Simulation summary

- Cu(111)-supported Sn3 cluster, lowest-energy geometry found, no chemical reaction with the support: DFT-PBEsol (remark: the same calculation in r2SCAN+rVV10 missed its lab check; the program warned about an electronic state) average energy per atom needed to remove all atoms of the cluster from the surface to vacuum as free atoms 4.01 eV
- a-In-Ga-O (cation ratio In:Ga = 3:1), In atom (bonded to 6 O; 2.89 Å from the defect) at an O vacancy holding two H (charge +2; as one H on metal and a hydroxyl; the missing O was bonded to 1 In and 2 Ga; nearest metals In at 1.8 Å, Ga at 1.8 Å, Ga at 2.7 Å, Ga at 2.9 Å and Ga at 3.5 Å): DFT (r2SCAN) (remark: not checked against measurements; a learned potential made the glass; without the cell's charged background, about 0.2 eV higher per unit of positive charge; with the core hole its sign may differ) In 1s BE shift (initial state only) vs. mean In BE of the defect-free film -0.40 eV, initial-state ΔBE(In 1s) vs. the same atom without the defect 0.02 eV
- CH₂NH₂* dissociation to CH₂* + NH₂* on Al₃Ta(110)-Al: rev-vdW-DF2 (remark: this method missed its lab check) activation barrier relative to the adsorbed reactant 1.55 eV
- brookite TiO2 with 2 Te for Ti in 8 formula units, one quasi-random cell, stress-free: r2SCAN+rVV10 (remark: this method missed its lab check; these methods wrongly put other TiO2 phases below rutile; the brookite cell's phonons weren't tested) energy difference ΔE relative to the rutile structure -19.3 meV per formula unit
- gas-phase bond fission of TiHCl₃ yielding TiHCl₂ + Cl: r2SCAN-D4//ωB97X-D3(BJ) (remark: not checked against measurements) bond cleavage energy at 0 K 4.46 eV
- adsorbate-free Si(001)-(2x1), band of the twist of BH2 bonded to two Ge (one mode per cell) at the reacting site after the step BH3(g) → BH2* + H* (at the two atoms of one dimer (bare Ge and bare Ge)), simulation cell of 2.4 nm²: r2SCAN+rVV10 (remark: the product may have lower forms) vibrational frequency in the harmonic approximation 660 cm⁻¹, ω_harm (D in place of H) 483 cm⁻¹
- reaction Ru(CH2CHCHCH2)(PhEt)* → Ru(PhEt)* + CH2CHCHCH2* on Ru(0001) precovered with 10.1 H per nm², 1.59 nm² cell, PhEt: ethylbenzene: rev-vdW-DF2 (remark: this method missed its lab check on clean surfaces' barriers; the barrier may be far too high, as the path may not begin at the reactant's lowest pose; the search may have missed a lower arrangement of the layer; the saddle is mainly another motion than the bond's breaking) activation barrier relative to the adsorbed reactant 1.73 eV, TS energy vs. gas-phase reactant -1.11 eV, transition-state energy relative to that on the clean surface, both referenced to the gas phase 1.77 eV
- F-covered monoclinic HfO₂(1̄11), 18.3 F atoms/nm², ligand transfer F* + SiCl3(CH3) → Cl* + SiFCl2(CH3), which hands Cl to a top Hf atom (originally bonded to 5 F and 3 O), cell area 1.31 nm²: r2SCAN+rVV10 (remark: the product has a lower form; the starting site has a lower form; the surface is metastable, as it has a lower form) ΔZPE of reaction (separated reactants → separated products) 0.01 eV
- lanthanum-doped wurtzite Al₀.₆₇Sc₀.₃₃N (4.17% of cation sites), stress-free, Al₃₀Sc₁₆La₂N₄₈ SQS supercell, one configuration: r2SCAN+rVV10 (remark: the same calculation in HSE06 missed its lab check) theoretical band gap (counting any defect levels) 3.2 eV
- inverse perovskite La₃InN, after r2SCAN structural relaxation: PBEsol + Boltzmann transport with a constant mean free path (remark: the same calculation in r2SCAN missed its lab check; without dispersion, so weakly bound layers or chains may lie too far apart) apparent carrier concentration from the magnitude of the mean Hall coefficient at 295 K 46.5 ×10²² cm⁻³, Hall mobility μ_H at 295 K per nanometer of mean free path 0.0637 cm²/(V s)
- surface obtained by adsorbing 0.6 HF per nm² on the bare (111) face of bixbyite-structured In₂O₃, reaction HF(g) → HF(surface, split or whole), cell area 1.78 nm²: r2SCAN+rVV10 (remark: not checked against measurements) average reaction energy from zero to this coverage -2.17 eV
- homogeneous gas-phase silylation step MoO₂Cl₂ + SiH₄ → MoO₂(SiH₃)Cl + HCl: CCSD(T)//ωB97X-D3(BJ) (remark: not checked against measurements; a species has a lower, rearranged form) enthalpy change from reactants to products at 298 K 108.4 kJ/mol
- Al(CH3)2F adsorbed on Al-terminated γ-TiAl(110): rev-vdW-DF2 nearest-neighbour distance from adsorbate Al to surface Al 2.63 Å, minimum adsorbate–surface Al–Ti distance 2.84 Å, minimum adsorbate–surface C–Al distance 2.20 Å, minimum adsorbate–surface F–Al distance 1.88 Å, max. Al-C bond length (adsorbate) 2.20 Å, length of the Al–F bond in the adsorbed state 1.87 Å
- periodic (111) heterostructure of alternating B1-phase MgO and CaO layers, repeat unit of 1 + 1 cation layers, cell fully relaxed in R3̄m, pseudocubic a, b, c from shortest to longest: r2SCAN+rVV10 (remark: this method missed its lab check) soft phonon frequency for polarization along a 330 cm⁻¹, soft phonon frequency for polarization along b 330 cm⁻¹, ω_soft (E ∥ c) 330 cm⁻¹, fractional soft-mode contribution to ε_ion along a 0.67, soft-mode fraction of the ionic dielectric tensor component ε_ion,bb 0.67, relative weight of the soft mode in the phonon part of the permittivity (E ∥ c) 0.67
- Al on the Zn site at the 180° domain boundary on the (101̄0) plane in wurtzite ZnO, inversion domain boundary of zigzag IDB* type, charge state +1, wall area per defect 201 Å²: LDA on r2SCAN+rVV10 geometries (remark: not checked against measurements; uncorrected for its images' field, which can attract the wall) trapping energy of the defect at the domain wall, positive if attractive 0.119 eV, absolute energy difference between the two domains 0.003 eV
- low-density amorphous structure of InGaZnO₄ at 5.24 grams per cubic centimetre, O atom (bonded to 2 In and 2 Zn; 3.39 Å from the defect) at an O vacancy holding one H (charge -1; as H on metal; the missing O was bonded to 1 In, 2 Ga and 1 Zn; nearest metals Zn at 1.6 Å, In at 2.0 Å, Ga at 2.3 Å, In at 3.2 Å and Ga at 3.4 Å): DFT (r2SCAN) (remark: such values missed their lab check; a learned potential made the glass; it may ionize in a larger cell; metals trap two of the electrons, and in HSE06 such forms are almost never as stable as charge +1) nuclear quadrupole coupling constant C_Q of ¹⁷O 3.84 MHz, asymmetry parameter η of the electric field gradient tensor 0.62
- gas-phase reaction GaH2(NiPr2) → GaH + HNiPr2: ωB97M(2)//PBE0-D3(BJ) (remark: not checked against measurements) enthalpy of activation, ΔH‡, at T = 298 K for one step 245.5 kJ/mol
- N vacancy near the pseudomorphic Al₀.₅Ga₀.₅N/GaN(0001) interface, 1.0 Å into Al₀.₅Ga₀.₅N from interface 1, the Ga-polarity (0001) surface of GaN adjoining Al₀.₅Ga₀.₅N, 1 Al + 3 Ga first neighbours: hybrid DFT (HSE06) (remark: one site in one model; this method missed its lab check) E_T,vert(+1→0) − E_V(GaN) 3.87 eV, reorganisation energy released in charge state 0 after vertical charge transition from +1 0.71 eV, E_T,vert(0→+1) − E_V(GaN) 2.31 eV, reorganisation energy released in charge state +1 after vertical charge transition from 0 0.85 eV, ΔQ between the relaxed geometries of charge states +1 and 0 3.0 amu^½ Å
- EtNH2 adsorbed on bare NiAl(110), coverage 1.08 per nm², intact: vdW-DF2 shortest N-Al bond length between adsorbate and surface 2.14 Å
- gas-phase dissociative ionization e⁻ + AlMe2(acac) → AlMe(acac) + CH3⁺ + 2 e⁻, acac: acetylacetonato: r2SCAN-D4//ωB97X-D3(BJ) (remark: not checked against measurements) thermochemical reaction threshold ΔE(0 K) 13.63 eV
- thermal ALD of Ni2Si on Ni-terminated δ-Ni2Si(100) (axes b < a < c) from Ni(Me-amd)2, then Si3H8, doses: 10 Pa for 2 s then 100 Pa for 10 s, with 5 s purges, Me-amd: N,N'-dimethylacetamidinate: a mean-field microkinetic model on optB88-vdW//rev-vdW-DF2 (worse than guessing on published processes) (remark: this model missed its lab check; growth from the precursor alone may be false; the precursor already loosens a ligand as it lands; the model has no sink for the precursor's carbon, so any that stays limits growth; saturation is unsure, as dense layers rebuild the surface; unlimited, CVD-like growth from an endless supply of gas, off the film's composition, with solid C favoured) net number of Ni atoms deposited per unit area per cycle at 400 °C 130000 atoms/nm², net number of Si atoms deposited per unit area per cycle at 400 °C 270000 atoms/nm²
- gas-phase reaction cyclo[CH2CH2CH2CH2CHCH] → chd + H2, chd: 1,3-cyclohexadiene: RPBE//PBE0-D3(BJ) (remark: the same calculation in ωB97M-V missed its lab check on main-group barriers) ΔH‡ at 298 K for one step 224.1 kJ/mol
- amorphous InGaZnO_x (In/Ga/Zn molar ratio 5/1/6), In atom (bonded to 5 O and 1 H; to 6 O without the defect; 2.25 Å from the defect) at an O vacancy holding one H (charge +1; as H on metal; the missing O was bonded to 4 In; nearest metals In at 1.9 Å, In at 2.3 Å, In at 2.3 Å, In at 2.4 Å and In at 3.8 Å): HSE06 on r2SCAN geometries (remark: such values missed their lab check, which had only other elements; a learned potential made the glass) ¹¹⁵In NQCC (C_Q) -371 MHz
- 4H-SiC [P63mc], F on C's site next to interstitial O, 4H polytype, charge 0, spin 1/2, on the quasi-cubic site of C, about Cs symmetry, nucleus: Si with 1 F at 1.77 Å and 3 C at 1.84 to 1.85 Å, with the most spin, mean of 2 alike: PBEsol on HSE06 geometries (remark: probably depends on the cell's size; the isotropic part lacks core polarization) A_iso(²⁹Si) -41.8 MHz, anisotropic part b of the silicon-29 hyperfine interaction (where A∥ = a + 2b) -17.9 MHz
- the gas-phase reaction CH3CH2OH + Si(OH)(OSiH3)3 → H2O + Si(OSiH3)3(OCH2CH3), second reactant: a molecular model of a lone silanol; surface modeled: silica: r2SCAN-D4//ωB97X-D3(BJ) (remark: not checked against measurements) enthalpy of activation at 298 K (singlet pathway, from separated reactants) 61.8 kJ/mol
- oxidation of the Ge–H bond in GeH₃-H by H₂O₂ in aqueous solution, 3 additional explicit water molecules, 1 M etchant, single-step oxidation: ωB97M-V/SMD//B3LYP-D4 (remark: this method missed its lab check; probably too high, as this functional overestimates saddles with a long O-O bond) electronic energy of the transition state relative to the separated reactants (Ge-O forms, H-O forms, Ge-H breaks, O-O breaks and 4 H transfers) 143.0 kJ/mol
- β-phase Si₃N₄(0001) covered by 6.0 OH and 6.0 NH per nm², inhibitor layer of butanal (bound by butanal + H* → C4H9O*), supercell area of 1.50 nm²: HSE06-D3(BJ)//r2SCAN+rVV10 (remark: r2SCAN+rVV10 missed its lab check on layers' densities and losses; the slab has a lower form; this layer may not form) mean reaction energy of the molecules added between 4 and 4.7 per nm² -0.55 eV, mean reaction energy of the molecules added between 4.7 and 5.3 per nm² -0.64 eV, mean reaction energy of the molecules added between 5.3 and 6 per nm² -0.33 eV, mean reaction energy of the molecules added between 6 and 6.7 per nm² 4.16 eV
- cubic yttrium(III) oxide, yttrium monovacancy, charge -2, spin 1/2, on the Y site with 6 O at a mean 2.28 Å, about C1 symmetry, nucleus: Y with 6 O at 2.11 to 2.41 Å, 2.41 Å from the atom with the most spin: r2SCAN on HSE06 geometries (remark: this charge is never the stable one) N↑ − N↓ in the atom's Voronoi cell -0.007 electrons
- interstitial C at the Σ9 (221)[1-10] symmetric tilt grain boundary in fluorite CoSi2, 0.79 solute atoms per nm²: PBEsol + Landauer transport (remark: the same calculation in r2SCAN missed its lab check on pure metals' clean boundaries; may not be converged) ΔRA relative to the clean boundary -0.15 fΩ m², specific resistance 1.75 fΩ m², average electron reflection coefficient 58.9 %, areal Landauer conductance 0.3370 ×10¹⁵ S/m²
- the gas-phase dissociation TaCl(OEt) → Ta(OEt) + Cl: CCSD(T)//ωB97X-D3(BJ) (remark: not checked against measurements; a ground state's spin is unsure; spin-contaminated) bond cleavage energy at 0 K 5.31 eV
- the gas-phase ion-pair formation e⁻ + InHBr2 → InHBr⁺ + Br⁻ + e⁻: ωB97M-V//ωB97X-D3(BJ) (remark: not checked against measurements) thermochemical reaction threshold ΔE(0 K) 7.36 eV
- CaCl2-type platinum(IV) oxide: rev-vdW-DF2 minimum O-O distance 2.526 Å, minimum O-Pt distance 2.018 Å, minimum Pt-Pt distance 3.170 Å